Calculated properties

r2SCAN+rVV10 gives Tl₃HgBr₅ [I4/mcm, #140] an average volume per atom of 31.6 A^3/atom. r2SCAN predicts that LaBAs₂ [I4̄2d, #122] has an average volume per atom of 20.3 A^3/atom. r2SCAN+rVV10 gives Y2CuO5 [I4/m] (no spin) an average volume per atom of 13.4 A^3/atom. r2SCAN gives Hg₂Ta₂O₇ pyrochlore an average volume per atom of 13.1 A^3/atom. r2SCAN+rVV10 predicts that K2Pt [Fm-3m] has an average volume per atom of 34.8 A^3/atom. r2SCAN predicts that La₃GaN [R3̄c, #167] has an average volume per atom of 26.0 A^3/atom. r2SCAN+U+rVV10 gives TlNbO₃ [R3̄, #148] an average volume per atom of 17.0 A^3/atom. r2SCAN predicts that LiScB₂C₂ [P6̄m2, #187] has an average volume per atom of 8.4 A^3/atom.